Within DFT-PBEsol, the rhodium (111) face carrying 25% of a monolayer of O (remark: the added element's arrangement is assumed) is found to have a Rh d-band center relative to EF, topmost layer of -1.96 eV.